First-principles data

We ran LDA on Al1 Ga2 In1 O6 [R3] and found that its theoretical minimum direct band gap is 2.754 eV.
When Ruddlesden-Popper barium orthoplumbate is calculated with HSE06@PBE, the theoretical minimum direct band gap is 2.844 eV.
We ran PBE0@PBE on Hf1 O8 Si3 [Immm] and found that its theoretical minimum direct band gap is 6.367 eV.
When ordered Si$_{0.5}$Ge$_{0.5}$ [Cm] (+2.25% [001]/[010] shear strain) is calculated with GFN1-xTB (tight binding), the theoretical minimum direct band gap is 0.450 eV.